compound, symmetry, case, method, remark, result
Ca2MnSnSe4, P2/m, "neutral calcium vacancy (site 2 of 2), 32-atom supercell, referenced to the pure elements", GGA-PBEsol, -, ΔEf 3.92 eV
LuTeH, P-6m2, -, PET-OMAD-S (machine-learned potential), -, K0 68 GPa
Li4Sr3Si2N6, C2/m, "carbon-on-nitrogen substitution (7-fold site), substitution level 1/18", TASK, -, total spin moment per cell 1 Bohr magnetons; max. atomic spin moment ms 0.372 Bohr magnetons
monoclinic Ba2BiSbO6, -, "(010)-oriented surface, film 12.0 angstroms in thickness", HISS, -, calculated energy gap 3.08 eV
SrNi2Ge2, I4/mmm, "(101)-oriented surface, film 3.8 angstroms in thickness", r²SCAN, -, surface energy γ 1.04 J/m²
InAl3P3Sb, R3m, "(11-20) surface, 6.1 Å film", DFT-LDA, doubtful: it includes the strain energy of another functional's geometry, surface energy γ 0.86 J/m²
Ag3Te, Pm-3m, "Pb substituting for Ag, 1 in 24", MS-PBEl, doubtful: it includes the strain energy of another functional's geometry, substitution energy 0.63 eV
HfNb2Sb, Cmcm, "(001)-oriented surface, film 5.3 angstroms in thickness", HISS, -, calculated energy gap 0.00 eV